Q: What does DFT (r2SCAN) give for monoclinic Ti-Co-Ni compound Ti4CoNi7 (P2/m)?
A: The enthalpy of formation is -0.3 eV atom⁻¹.

Q: What does DFT (PBEsol) give for triclinic Ba-Sr-Ga compound BaSr2Ga3 (P-1)?
A: The enthalpy of formation is -0.4 eV atom⁻¹.

Q: What does DFT (r2SCAN) give for monoclinic HgTl2PbBr4 (mercury thallium lead bromide) (C2/m)?
A: The enthalpy of formation is -1.0 eV atom⁻¹.

Task: estimate the DFT (PBEsol) result for Zn2AlNO2 (Cmc21).
Answer: enthalpy of formation -1.5 eV atom⁻¹

Q: What does r2SCAN+SOC give for rhombohedral CdAlF6 (cadmium aluminum fluoride) (R-3)?
A: The enthalpy of formation is -2.7 eV atom⁻¹.

Task: estimate the hybrid DFT (HSE06) result for tetragonal Ca-La-Pd-Pt compound Ca2La4Pd3Pt3 (I4/mmm) (remark: doubtful: it includes the strain energy of another functional's geometry).
Answer: enthalpy of formation -1.0 eV atom⁻¹

Task: estimate the PET-OMAD-S (machine-learned potential) result for hexagonal C2CuGeHf4 (P-6m2).
Answer: enthalpy of formation -0.7 eV atom⁻¹

Task: estimate the hybrid DFT (HSE06) result for cubic AsO6Ra2Y (Fm-3m) (remark: doubtful: it includes the strain energy of another functional's geometry).
Answer: enthalpy of formation -2.6 eV atom⁻¹

Task: estimate the WC result for orthorhombic Sr-Al-Pt-Ga compound SrAlPt2Ga4 (Amm2) (remark: doubtful: it includes the strain energy of another functional's geometry).
Answer: enthalpy of formation -0.5 eV atom⁻¹

Q: What does DFT (r2SCAN) give for rhombohedral Ga5N4P (R3m)?
A: The enthalpy of formation is -0.4 eV atom⁻¹.

Task: estimate the DFT (LDA) result for tetragonal ORb4Se (P4/mmm).
Answer: enthalpy of formation -1.1 eV atom⁻¹

Q: What does r2SCAN+D3(BJ)-ATM give for tetragonal GeHfO8SiZr (I-4m2)?
A: The enthalpy of formation is -3.1 eV atom⁻¹.

Task: estimate the hybrid DFT (HSE06) result for 4H-CSi (P63mc) (remark: doubtful: it includes the strain energy of another functional's geometry).
Answer: enthalpy of formation -0.3 eV atom⁻¹
Experiment gives it a formation enthalpy of -66.6 kJ/mol, or -0.345 eV/atom (4H).

Q: What does BEEF-vdW give for monoclinic NiGa2S4 (nickel gallium sulfide) (C2/m)?
A: The enthalpy of formation is -0.6 eV atom⁻¹.

Task: estimate the DFT (r2SCAN) result for orthorhombic Hf-V-Ga compound HfVGa (Imma).
Answer: enthalpy of formation -0.4 eV atom⁻¹

Task: estimate the DFT (r2SCAN) result for orthorhombic Ta-Cd-Ag compound Ta6Cd3Ag (Amm2).
Answer: enthalpy of formation 0.2 eV atom⁻¹

Task: estimate the rev-vdW-DF2 result for orthorhombic Ca-Li-Au-Al compound CaLiAuAl (Cmc21) (remark: doubtful: it includes the strain energy of another functional's geometry).
Answer: enthalpy of formation -0.5 eV atom⁻¹

Q: What does MACE-MPA-0 (machine-learned potential) give for orthorhombic CsAuO2 (cesium gold oxide) (Cmcm)?
A: The enthalpy of formation is -0.9 eV atom⁻¹.

Q: What does hybrid DFT (HSE06) give for orthorhombic As3Ga2In4N3 (Pmm2)?
A: The enthalpy of formation is 0.0 eV atom⁻¹.

Q: What does r2SCAN+D3(BJ) give for monoclinic AsP3Se2Te4 (Cm)?
A: The enthalpy of formation is 0.1 eV atom⁻¹.

Task: estimate the DFT (LDA) result for tetragonal Pd-Cu-In compound Pd2CuIn (P4/mmm) (remark: doubtful: it includes the strain energy of another functional's geometry).
Answer: enthalpy of formation -0.4 eV atom⁻¹

Q: What does r2SCAN+SOC give for Ta2MoLi (P4/mmm)?
A: The enthalpy of formation is 0.2 eV atom⁻¹.

Q: What does hybrid DFT (HSE06) give for CaMgScAg3 (I4/mmm)?
A: The enthalpy of formation is -0.2 eV atom⁻¹.

Q: What does r2SCAN+D3(BJ) give for Ba2ScO3Cl (P4/nmm)?
A: The enthalpy of formation is -3.4 eV atom⁻¹.